Calculated properties

PBEsol run on tetragonal InGaTe2 [I4/mcm], under a pressure of 4 GPa, starting symmetry P4/ncc (remark: doubtful: it includes the strain energy of another functional's geometry) finished: enthalpy relative to the I222 structure = -47.54 meV/atom